## ZnCl$_2$ [#122]
DD-r2SCANH with spin-orbit coupling results
DD-r2SCANH minimum direct gap minus fundamental gap: 0.00 eV

## YRhGa [#62]
r2SCAN, for the best-conducting or the mean polarisation results
lowest plasmon excitation energy (polarization-averaged or polarized along the best-conducting direction): 14.18 eV

## Na$_3$TbTl$_4$ [#119]
DFT-r2SCAN results
ρ$_{calc}$: 8.29 g/cm3
decomposition energy ΔE$_d$ (compound minus competing phases): -7 meV/atom
electronic density of states at the Fermi level N(E$_F$): 0.39 per eV per atom

## MgInBr$_3$ [#160]
GW (G0W0 from r2SCAN) results
theoretical electronic band gap: 5.1 eV

## WS$_2$ [#157]
r2SCAN+rVV10 results
enthalpy of formation: -0.7 eV atom⁻¹
measured: WS2 (P63/mmc): formation enthalpy = -0.89619 eV/atom (298 K)

## Rb$_2$AgAuH$_6$ [#139]
DFT-HSE06 results
theoretical minimum direct band gap: 2.93 eV

## Pb2Bi2O5 [C2/m]
DFT-HSE06 results
theoretical minimum direct band gap: 2.69 eV

## Ti$_4$GaAlN$_2$ [#187]
DFT-r2SCAN results
root mean square Fermi velocity: 3.95 10⁵ m/s
intermediate plasma frequency ω$_p$ normalized to the smallest ω$_p$: 1.2